At the hybrid DFT (HSE06) level, ordered Ba2Cu2Te0.5S0.5Se2 (#2) shows a theoretical bandgap energy of 1.83 eV.
At the DFT (PBEsol) level, the neutral point defect V_Fe (site 4 of 4) in Mo3RuFe8 (#156) (supercell size: 36 atoms) shows a near-Fermi-level density of states (DOS, window half-width ≈ 0.4 eV) of 1.259 states/eV per atom, a spin polarisation in the vicinity of the Fermi level of 6.22 %, a cell spin magnetic moment of 16.94 Bohr magnetons and a largest local magnetic moment (spin contribution) of 1.198 Bohr magnetons.
According to TASK, the neutral point defect Vac_W in ZrV4W (#216) (supercell size: 24 atoms) has a near-Fermi-level density of states (DOS, window half-width ≈ 0.4 eV) of 1.079 states/eV per atom.
At the hybrid DFT (HSE06) level, ordered In0.25Al0.75As0.25Sb0.75 (#8) shows a unit cell dimension a of 14.37 angstrom, a unit-cell parameter b of 4.342 angstrom, a unit-cell edge length c of 7.523 angstrom, a theoretical density of 4.571 g cm⁻³, a ⟨d_NN⟩ of 2.599 angstrom and a β angle of the conventional unit cell of 100.0 degrees.
According to EAM (force field), FePt4Pd4 (#139) has a compression modulus of 266 GPa.
At the BLYP level, the point defect Ga_Si in GeSiN2O (#9) (25% Ga-doped) shows a cell spin magnetic moment of 1 Bohr magnetons and a largest local magnetic moment (spin contribution) of 0.281 Bohr magnetons.
According to r2SCAN+D3(BJ), the neutral point defect V_Zn in Zn2CdTe3 (#36) (36-atom cell, chemical potentials of the pure elements) (remark: doubtful: it includes the strain energy of another functional's geometry) has an E_form of 2.69 eV.
At the BLYP level, ordered CdS0.4Se0.6 (11-20) (#160) (8.5 Å slab) shows an electron affinity χ of 4.15 eV.
At the PBEsol+DMFT level, Pd3NiCu2 (110) (#123) (6.2 Å slab) shows a theoretical bandgap energy of 0.00 eV.
At the HSE06+D3(BJ) level, the neutral point defect Cu_i in ordered Hf0.5Ti0.5S1.25Se0.75 (#6) (24-atom cell, chemical potentials of the pure elements) (remark: doubtful: it includes the strain energy of another functional's geometry) shows an E_form of 0.08 eV.
According to DFT (PBEsol), the neutral point defect V_Ru (next to 4 Al, 2 Nb and 2 Ti) in Ti2NbRu6Al3 (#12) (24-atom cell, chemical potentials of the pure elements) has an E_form of 2.42 eV.
At the hybrid DFT (HSE06) level, the point defect Sn_Pt (site 3 of 3) in Pt3Al (#127) (1 out of 24) (remark: doubtful: a label or description may not fit the structure that was computed) shows a substitutional energy of -0.56 eV.
At the DFT (PBEsol) level, alpha-Sr2VO4 (001) (18.9 Å slab) (remark: doubtful: differences from other cells or methods may come from unequal k-meshes, smearings or other settings) shows a net spin moment of 0.10 μB per atom.
At the hybrid DFT (HSE06) level, Hg substituting for Zn in Y4CuZn2Ga (R-3m) (1 in 8) shows a near-Fermi-level density of states (DOS, window half-width ≈ 0.4 eV) of 0.617 states/eV per atom.
At the DD-r2SCANH level, Mg4BeZnS4Se2 (Amm2) shows a theoretical bandgap energy of 2.56 eV.
According to hybrid DFT (HSE06), P substituting for S (site 1 of 3) in Pt4S4SeTe3 (Cm) (1 in 12) has a theoretical electronic gap between occupied and empty levels of 0.000 eV.